Computed values

a free-standing (001) film of 6 cation layers cut from monoclinic (P21/c) ZrO2, with 1 HCl taken up on each face per 27 Å² cell
functional: r2SCAN+rVV10
remark: not checked against measurements; sensitive to the arrangement of H; the k-mesh can miss a band edge
ionisation energy (face with the higher vacuum level): 7.34 eV
ionisation energy (face with the lower vacuum level): 7.31 eV
electron affinity (face with the higher vacuum level): 3.44 eV
electron affinity (face with the lower vacuum level): 3.40 eV
computed band gap (counting any surface states): 3.90 eV